Compound, Space group, Case, Method, Result
Ti6AuGa5, Immm, "(001) surface, 11.8 Å film", HSE06 hybrid DFT, mean density of states in a window of roughly ±0.2 eV centred on EF 0.550 states/eV per atom
Ti₄InGeN₂, #187, "(11-20) face, film thickness 4.5 Å", vdW-DF3-opt1, mean density of states in a window of roughly ±0.2 eV centred on EF 0.754 states/eV per atom
Ru₂NiCu, #123, "(110) face, film thickness 9.0 Å", r2SCAN+rVV10, mean density of states in a window of roughly ±0.2 eV centred on EF 1.325 states/eV per atom
YAlSi, I41md, "(110) surface, 4.3 Å film", r2SCAN+SOC, mean density of states in a window of roughly ±0.2 eV centred on EF 0.338 states/eV per atom
dihafnium silicide, -, "(100)-oriented slab, t ≈ 10 Å, outermost Hf atoms replaced with Nb", vdW-DF3-opt2, mean density of states in a window of roughly ±0.2 eV centred on EF 0.965 states/eV per atom
IrRh₂, #141, "(001) face, film thickness 17.1 Å", optB88-vdW, mean density of states in a window of roughly ±0.2 eV centred on EF 1.360 states/eV per atom
BaRh₂Zn, #166, "(11-20) face, film thickness 8.8 Å", HSE06 hybrid DFT, mean density of states in a window of roughly ±0.2 eV centred on EF 0.370 states/eV per atom
TaIr₃, #166, "(0001) face, film thickness 4.5 Å", HSE06 hybrid DFT, mean density of states in a window of roughly ±0.2 eV centred on EF 0.820 states/eV per atom
CaIrGa₄, #51, "(001) face, film thickness 20.7 Å", DFT (PBEsol), mean density of states in a window of roughly ±0.2 eV centred on EF 0.349 states/eV per atom
YSc2Te4, -, "(001) film, about 13 Å thick (on the ordered crystal's own axes), with Se for the outermost Te", HSE12s, mean density of states in a window of roughly ±0.2 eV centred on EF 0.479 states/eV per atom
MgHfCuZn, #216, "(110) face, film thickness 9.0 Å", r2SCAN+SOC, mean density of states in a window of roughly ±0.2 eV centred on EF 0.482 states/eV per atom
NiCu₂Al₂, -, "(0001)-oriented slab, approximately 10 Å thick, indexed in the ordered unit cell, with Mg on the outermost Al sites", r2SCAN meta-GGA, mean density of states in a window of roughly ±0.2 eV centred on EF 0.563 states/eV per atom; DOS spin polarization near EF -18.31 %